Simulation summary

Calculations on alpha-quartz SiO2 in P3221, #154 with PBE+D3(BJ) yield an energy difference ΔE with respect to the Pna21 phase of -14.71 meV/atom.
Calculations on MgSiN2 in R-3m, #166 with DFT-PBE (remark: doubtful: it includes the strain energy of another functional's geometry) yield an energy difference ΔE with respect to the Pna21 phase of 281.6 meV/atom.